With r2SCAN+rVV10, we obtain for RbLaTi₂O₆ (100) (Pm3̄m, #221) (remark: may be polar) a surface energy per unit area of 1.18 J m-2.

Calculations on Li₂H₄TeO₆ (110) (C2/m, #12) with r2SCAN+rVV10 yield a surface energy per unit area of 0.54 J m-2.

Calculations on the (010) surface of FeB-type LaSi (Pnma) with r2SCAN+rVV10 yield a surface energy per unit area of 1.04 J m-2.

With DFT (r2SCAN), we obtain for CeIr₂ (111) (Fd3̄m, #227) a surface energy per unit area of 1.83 J m-2.

With r2SCAN+rVV10, we obtain for the (0001) surface of 2H-TaSe2 (P63/mmc) a surface energy per unit area of 0.19 J m-2.

With DFT (r2SCAN), we obtain for KMgBi (001) (P4/nmm, #129) a surface energy per unit area of 0.14 J m-2.

Calculations on CsBeAlTe₃ (001) (C2/c, #15) with r2SCAN+rVV10 yield a surface energy per unit area of 0.23 J m-2.

Calculations on Sc₂TaS₆ (0001) (P3̄1m, #162) with r2SCAN+D4 yield a surface energy per unit area of 0.17 J m-2.

Calculations on Li₃AlAs₂ (110) (Cmce, #64) with DFT (r2SCAN) yield a surface energy per unit area of 0.68 J m-2.

Calculations on zirconium sesquioxide (001) (P4̄m2, #115) with DFT (PBEsol) yield a surface energy per unit area of 1.36 J m-2.

Calculations on manganese disilicide (110) (I4/mmm, #139) with DFT (PBEsol) yield a surface energy per unit area of 1.25 J m-2.

With DFT (r2SCAN), we obtain for Ba₁₂Br₅F₁₉ (213̄0) (P6̄2m, #189) a surface energy per unit area of 0.48 J m-2.